Simulation summary

With r2SCAN, we obtain for MoSi2 (I4/mmm) (C11b structure, under a constant hydrostatic pressure of 4 GPa, in tension along [001], other stresses relaxed, stress and strain counted from the hydrostatic state) a length of the most stretched Mo–Si bond at 0% tensile strain of 2.606 Å, a length of the most stretched Mo–Si bond at 1% tensile strain of 2.633 Å, a length of the most stretched Mo–Si bond at 2.5% tensile strain of 2.675 Å, a length of the most stretched Mo–Si bond at 5% tensile strain of 2.746 Å, a length of the most stretched Mo–Si bond at 7.5% tensile strain of 2.822 Å and a length of the most stretched Mo–Si bond at 10% tensile strain of 2.899 Å.